B19 TiPd (Pmma, #51) (-0.5% uniaxial deformation along [001]) was studied in rev-vdW-DF2, where its density of states within about 0.2 eV of the Fermi level equals 1.176 states/eV per atom and its mean Fermi velocity equals 2.962 10⁵ m/s.